DFT results

| Formula | Functional | Largest Ti-Cl bond length inside the adsorbate [Å] |
|---|---|---|
| Ti(CH3CH(CH2)CH3)(CH3)Cl2 adsorbed on Al-terminated γ-TiAl(110) | rev-vdW-DF2 | 2.50 |
| Ti(N(CH3)2)2(NH2)Cl2 adsorbed on N/Ti-terminated TiN(100) | rev-vdW-DF2 | 2.46 |